Computed values

* ScMo2C2H(150) (No. 71): DFT-PBEsol surface energy 2.01 J/m²
* beta-uranium disilicide: DFT (r2SCAN) density 8.83 g/cm³, energy above competing phases 6 meV/atom, cohesive energy 5.35 eV/atom, states at Fermi level 0.68 per eV per atom [experiment: density = 9.25 g/cm³ (β, hexagonal, theoretical density)]